Computed values

compound, symmetry, system, functional, remark, result
reaction [Ru(C₃H₄N₂)(H₂O)₅]³⁺ ⇌ [Ru(C₃H₄N₂)(OH)(H₂O)₄]²⁺ + H⁺ in aqueous solution, -, "ligand, in any protonation state: imidazole", r2SCAN-D4/SMD//B3LYP-D4 with no outer waters and a literature proton hydration energy, the same calculation in ωB97M-V/SMD missed its lab check; the method's mean absolute error on like measurements is 4.0 log units, pKa at 25 °C -7.2
reaction of the HF₂⁻ anion with In(OH)₂(H₂O)–OIn(OH)₂(H₂O) (model compound for In₂O₃) that cleaves the In–O linkage in water, -, "3 added explicit waters, c(etchant) = 1 mol/L, via initial addition of the new group to the metal", r2SCAN-D4/SMD//B3LYP-D4, "this method missed its lab check; the metal has fewer neighbors than in many solids, so may react far more easily than its film; the metal may hold too few waters; ωB97M-V's barriers on metals are below measured ones; forms with a further bridge, which can be much lower, were left out", "Gibbs energy barrier at 25 °C (largest rise from the reactants or any minimum reached first) 34.4 kJ/mol; log10 of the Eyring rate per bond in s⁻¹ (25 °C, 1 mol/L of etchant) 6.8"
Al3V, I4/mmm, "interstitial V, V-V dumbbell on V's site, lowest such form found, D022 structure", PBEsol + dilute-defect thermodynamics, not checked against measurements, effective (Arrhenius) formation energy at 300 °C (stoichiometric crystal) 4.76 eV; effective (Arrhenius) formation energy at 300 °C (0.2 at.% excess Al) 6.02 eV; effective (Arrhenius) formation energy at 300 °C (0.2 at.% excess V) 3.81 eV
a-HfO₂ (6.7 OH/nm²), -, "reaction O-H* + Hf(NMe2)4 → O-Hf(NMe2)3* + HNMe2 (Hf(NMe2)4 = tetrakis(dimethylamido)hafnium) at a full inhibitor layer of hexamethyldisilazane (bound by SiMe3(NHSiMe3) + H* → SiC3H9* + SiC3H11N; 2.5 per nm²), supercell area 1.19 nm², p_gas = 10 Pa", transition-state theory on r2SCAN+rVV10, "not checked against measurements; a surface atom is drawn up, over an unknown barrier; one patch of a glass that a learned potential made; the top may be a constrained point on the way into the layer; with estimated vibrations", log10 of the reverse rate constant in s⁻¹ (250 °C) 4.7
bixbyite In₂O₃, #206, "diffusion of indium-site calcium via indium vacancies, path: the lowest for long-range travel, charge -4", DFT (r2SCAN), the pair may not be bound; a rival form or path lies close; not checked against measurements, lowest principal value of the saddle's elastic dipole less the ground state's orientation average (positive if it expands the crystal) -8.1 eV; middle principal value of the saddle's elastic dipole less the ground state's orientation average (positive if it expands the crystal) 2.0 eV; highest principal value of the saddle's elastic dipole less the ground state's orientation average (positive if it expands the crystal) 4.8 eV
α-cristobalite SiO2(101) with 2.4 OSiMe3 and 2.4 OH per nm², -, "recoil ejection of CH3 from the surface, outward momentum normal to the surface imparted to the entire CH₃ moiety, attached via 1 C–Si bond with its C lying 1.00 Å beneath the topmost atom, 1.63 nm² simulation cell, 0 K", HSE06 on r2SCAN geometries, not checked against measurements, frozen-atom removal energy (to take neutral CH3 far away with every atom frozen) 4.35 eV
diamond cubic Si, -, "substitutional manganese dopant (Mn(Si)), spin magnetic moments of 4 and 5 μB in charge states -1 and -2, respectively", HISS, such values missed their lab check, vertical emission energy if radiative (electron capture at charge -1) 0.16 eV; vertical photoionization energy (electron release from charge -2) 0.39 eV; vertical emission energy if radiative (hole capture at charge -2) 1.03 eV; vertical photoionization energy (hole release from charge -1) 1.26 eV
interstitial O in amorphous Ga-Zn oxide (Ga:Zn = 1:2), -, "at a site where it rests at charge 0 as a peroxide ion, with O bonded to Zn at 1.97 Å, Zn at 2.04 Å, Zn at 2.20 Å, and O bonded to Zn at 2.01 Å, Ga at 2.20 Å, Zn at 2.50 Å", HSE06 (relaxed in HSE06), "a learned potential made the glass; not checked against measurements, and a related check on crystals missed; the RPA puts such levels lower in energy; one site in one model; includes a lasting rearrangement of the glass", transition level below conduction band (0/-2) 0.93 eV
gas-phase dissociation MoCpCl⁺ → MoCl⁺ + Cp, -, -, ωB97M-V//ωB97X-D3(BJ), not checked against measurements, dissociation energy at 0 K 5.19 eV
organosilicate glass (SiCOH) with one methyl group to three Si (modelled as Si30C10O55H30), -, "one CO2 molecule, at one cell's lowest site, centred 3 Å from the nearest atom of the undisturbed glass, closest contact O to H 2.72 Å, at rest", r2SCAN+rVV10, the glass is a bond-switching model, harmonic wavenumber of the guest with the glass held still (7th highest mode) 70 cm-1; harmonic wavenumber of the guest with the glass held still (8th highest mode) 50 cm-1; harmonic wavenumber of the guest with the glass held still (9th highest mode) 30 cm-1
zinc-blende GeSi, -, Er atom occupying a Ge lattice site, DD-RSH-CAM, not converged with the cell's size; a charge may not be stable; this method missed its lab check on levels, zero phonon line (electron capture at charge 0) 0.77 eV; relaxation energy (electron capture at charge 0) 0.26 eV; mean phonon energy (electron capture at charge 0) 22 meV; lower bound on the Huang Rhys factor (electron capture at charge 0) 11.9; classical barrier to nonradiative capture (electron capture at charge 0) 0.24 eV; emission peak if radiative (electron capture at charge 0) 0.51 eV
silicon dangling bond back-bonded to three nitrogen atoms near the interface of Si₃N₄ on polar Al₀.₂₅Ga₀.₇₅N faces, -, "a-Si₃N₄/Al₀.₂₅Ga₀.₇₅N(000-1) N-face, interface 2, 5.1 Å into the a-Si₃N₄", TASK, one site in one model; the same calculation in HSE06 missed its lab check, transition level above valence band of Al0.25Ga0.75N (+1/0) 1.45 eV
isolated neutral Cu–As diatomic system, -, "lowest electronic state found, unrestricted calculation", scalar-relativistic r2SCAN, -, expectation value of S² (1.2 Å apart) 2.01; expectation value of S² (1.3 Å apart) 2.01; expectation value of S² (1.4 Å apart) 2.01; expectation value of S² (1.5 Å apart) 2.01; expectation value of S² (1.6 Å apart) 2.01; expectation value of S² (1.8 Å apart) 2.01
a-Ta₂O₅ (4.7 OH/nm²), -, "reaction O-H* + MoF6 → O-MoF5* + HF, supercell area 1.27 nm², p_gas = 10 Pa", transition-state theory on rev-vdW-DF2//r2SCAN+rVV10, "this method missed its lab check on sticking probabilities; a lower path may exist; a proton moves first, over the path's highest saddle; includes a surface proton's move; one patch of a glass that a learned potential made; other bonds change too; the slab has a lower form", "log10 of the net rate per site in s⁻¹, ignoring competing reactions (150 °C) 4.2; log10 of the net rate per site in s⁻¹, ignoring competing reactions (250 °C) 4.1; log10 of the net rate per site in s⁻¹, ignoring competing reactions (350 °C) 3.6; log10 of the net rate per site in s⁻¹, ignoring competing reactions (450 °C) 3.0"
isolated neutral Cl–Zn diatomic system, -, "lowest-energy state found, with respect to the isolated atoms", scalar-relativistic r2SCAN, not checked against measurements, interaction energy (0.5 Å apart) 989.2 eV; interaction energy (0.6 Å apart) 542.0 eV; interaction energy (0.7 Å apart) 300.7 eV; interaction energy (0.8 Å apart) 176.4 eV; interaction energy (0.9 Å apart) 109.1 eV; interaction energy (1 Å apart) 69.77 eV
β-Ga₂O₃, #12, "vacancy–aluminum complex (V(Ga)–Al(Ga)), charge -3, on the Ga site with 4 O at 1.84 to 1.87 Å, atom: Al with 6 O at 1.87 to 1.95 Å, part of the defect", DFT (r2SCAN), -, Bader charge of Al (ground state) 2.52 e
Co(0001) (clean surface), -, "reaction CoCp2 → C10H9Co* + H* (by C-H scission; CoCp2 = bis(cyclopentadienyl)cobalt) at a full inhibitor layer of acetylacetone (enol) (bound by Hacac → C5H7O2* + ½ H2; 2.7 per nm²), less one molecule per cell,, in-plane cell area 1.47 nm²", r2SCAN+rVV10, its electronic state is in doubt, Bader charge of the reacting Co atom at the transition state 0.02 e; Bader charge of the reacting C atom at the transition state -0.27 e; Bader charge of the reacting H atom at the transition state -0.05 e
isolated neutral Ca–Br diatomic system, -, "lowest-energy state found, with respect to the isolated atoms", scalar-relativistic MP2, not checked against measurements, interaction energy (1.6 Å apart) 12.19 eV; interaction energy (1.8 Å apart) 3.731 eV; interaction energy (2 Å apart) -0.649 eV; interaction energy (2.2 Å apart) -2.742 eV
Ru(c-C(CH₂)CHCHCHCH)* → Ru* + c-C(CH₂)CHCHCHCH* on Ru(0001), -, -, rev-vdW-DF2, DFT didn't follow the whole path, Ru-C distance in the transition state (breaking bond) 2.29 Å; magnitude of the transition state's imaginary frequency (rigid slab) 52 cm-1; net Bader charge on the adsorbate in the transition state -0.56 e; zero-point correction to the forward barrier -0.08 eV
hydroxylated m-ZrO₂(-111) with 4.5 bridging OH/nm², -, "MoCl5 adsorbed on a full inhibitor layer of butylphosphonic acid (bound by BuPO3H2 + OH* → PC4H10O3* + H2O; 4.5 per nm²), less one molecule per cell,, in-plane cell area 1.33 nm²", transition-state theory on HSE06-D3(BJ)//r2SCAN+rVV10, not checked against measurements; the reference layer relaxed to a lower form; with estimated vibrations, Arrhenius activation energy of molecular desorption (400 °C) 0.69 eV; log10 of the rate constant of molecular desorption in s⁻¹ (250 °C) 9.9; log10 of the rate constant of molecular desorption in s⁻¹ (400 °C) 11.4; log10 of the rate constant of molecular desorption in s⁻¹ (550 °C) 12.3
gas-phase dissociation Mo(allyl)(CO) → Mo(allyl) + CO, -, -, CCSD(T)//ωB97X-D3(BJ), not checked against measurements; some of this molecule's thresholds have a large triples correction; a ground state's spin is unsure, bond dissociation energy at 0 K 1.61 eV
product complex of the gas-phase reaction Ru(EtCp)(dmpd) + Si(NH2)4 → Ru(NHSi(NH2)3)(dmpd) + EtCpH, -, "singlet; second reactant: a molecular model of an amino group; surface modeled: silicon nitride; EtCpH: 1-ethylcyclopentadiene, dmpd: 2,4-dimethylpentadienyl", r2SCAN-D4//ωB97X-D3(BJ), not checked against measurements, enthalpy at 298 K relative to the separated reactants 101.7 kJ/mol
gas-phase protolysis CoCp(CO)2 + HCOOH → Co(HCOO)(CO)2 + CpH, -, -, PBE0-D3(BJ)//ωB97X-D3(BJ), the same calculation in ωB97M-V missed its lab check on activation energies, "activation enthalpy at 298 K (from separated reactants, singlet path) 144.9 kJ/mol"
"an extra Na atom in amorphous SiO2 of ordinary density, built by bond switching", -, "charge 0, mean over cells' lowest sites", DFT (r2SCAN), not checked against measurements; the glass is a bond-switching model; charge or spin leaves the guest in some cells, solution energy (against bulk Na) 0.77 eV; solution energy (against a free Na atom) -0.31 eV